First-principles data

According to GGA-PBEsol, the Al4NiCo2(11-20) surface (space group R3m, #160) (4.1 Å slab) (remark: doubtful) has a spin polarisation near the Fermi level of -31.88 %.
According to HSE, Mn substituting for Fe in NiFeSr2O6 (space group Fm-3m, #225) (1 in every 4 substituted) (remark: doubtful) has a spin polarisation near the Fermi level of 58.98 % and a net spin moment of the cell of 15 μB.
According to r²SCAN+rVV10, a neutral Mn-on-Al antisite in V3Mn2Al2 (space group R-3m) (28-atom cell) (remark: doubtful: the cells may be in different spin or electronic states, so their differences needn't come from the stated change) has a spin polarisation near the Fermi level of 13.91 % and a net spin moment of the cell of 14.59 μB.
According to r²SCAN, the CuFe4Hf5(110) surface (space group P4/mmm, #123) (8.7 Å slab) (remark: doubtful) has a spin polarisation near the Fermi level of -24.09 %.